Calculations on the aqueous cleavage of the Si-Si bond of SiH3-SiH3 (a cluster model of silicon) by HF (1 further explicit water, etchant at 1 mol/L, direct path with no adduct) with LC-ωPBE-D3(BJ)/SMD//B3LYP-D4 (remark: this method missed its lab check; a structure keeps a stray imaginary mode) yield a relative free energy of the TS (Si-F formation, Si-Si cleavage and 2 H transfers, separated reactants = 0, 25 °C) of 157.1 kJ/mol.